Simulation summary

[r2SCAN ΔSCF on r2SCAN+rVV10 geometries] clean Cu(100), Si atom (bonded to 3 C and Cl) of intact adsorbed SiMe3Cl, surface coverage 0.99 nm⁻² (remark: not checked against measurements): initial-state part of the Si 2p3/2 shift (relative to Si bonded to 3 C and Cl in gaseous SiMe3Cl, after adding the adsorbate-free surface's work function) = 1.07 eV